Computed values

KCe2S4 in Fd-3m by r²SCAN+rVV10 => ΔEf -2.03 eV per atom
NaLa4Se5 in I4/m by r²SCAN+rVV10 => ΔEf -2.17 eV per atom
Zr4AsSe5 in C2/m by r2SCAN => ΔEf -1.50 eV per atom
Ba5SiSb2 in Pnma by r²SCAN+rVV10 => ΔEf -1.02 eV per atom
Cs2Sn2Se5 in C2/c by r²SCAN+rVV10 => ΔEf -0.90 eV per atom
Hf2Ni3PdAl2 in P3m1 by r2SCAN => ΔEf -0.69 eV per atom
MgCoGe2 in Cmcm by r2SCAN => ΔEf -0.12 eV per atom
C15H14N2O5W in P21 by r²SCAN+rVV10 => ΔEf -0.26 eV per atom
C13H9ClN2O4 in P-1 by r²SCAN+rVV10 => ΔEf -0.30 eV per atom
Cs3La2NpS6 in C2/m by r²SCAN+rVV10 => ΔEf -2.10 eV per atom
Na2Sn(BO3)2 in R-3 by r2SCAN => ΔEf -2.30 eV per atom
Mo4Fe2C in Fd-3m by r2SCAN => ΔEf 0.03 eV per atom
CsRuHBr6 in P-1 by r²SCAN+rVV10 => ΔEf -0.71 eV per atom
MgHf2In in P4/mmm by r2SCAN => ΔEf -0.10 eV per atom
Pb(HF2)F3 in C2/c by r²SCAN+rVV10 => ΔEf -1.92 eV per atom
Ca2CoNbO6 in P21/m by r²SCAN+U => ΔEf -2.77 eV per atom
Zr4CuC2N in R-3m by r2SCAN => ΔEf -1.01 eV per atom
MgScAlS4 in Imma by r2SCAN => ΔEf -1.70 eV per atom
RbNpSeS in R3m by r²SCAN+rVV10 => ΔEf -1.84 eV per atom
HfZr2N in R-3m by r2SCAN => ΔEf -0.96 eV per atom
AlPoCl in Pnnm by r²SCAN+rVV10 => ΔEf -0.97 eV per atom
Zr8MoSn2 in Immm by r2SCAN => ΔEf -0.24 eV per atom
SrMnSn in P4/nmm by r2SCAN => ΔEf -0.54 eV per atom
Ce6CrSi2S14 in P1 by r2SCAN => ΔEf -1.91 eV per atom
Ba2CuTi2F14 in C2/c by r²SCAN+U => ΔEf -3.57 eV per atom
Y3AuIn3Ge2 in P-62m by r2SCAN => ΔEf -0.71 eV per atom
Y6Ag5Zn in Cmmm by r2SCAN => ΔEf -0.33 eV per atom
CaNi2RhGa4 in R-3m by r2SCAN => ΔEf -0.49 eV per atom
CaSnO3 in R-3c by r2SCAN => ΔEf -2.46 eV per atom
Y2Pt3CuGe4 in P-4m2 by r2SCAN => ΔEf -0.85 eV per atom
La3Y4 in I4/mmm by r2SCAN => ΔEf 0.03 eV per atom
Li4Pu3ZrS8 in R-3m by r2SCAN => ΔEf -1.85 eV per atom